Simulation summary

Task: estimate the HSE06 hybrid DFT result for La8O4Se3S5 (space group P1) (remark: doubtful: it includes the strain energy of another functional's geometry).
Answer: excess enthalpy over a mechanical mixture of P21/c La2OSe2 and P21/c La2OS2 10.43 meV atom⁻¹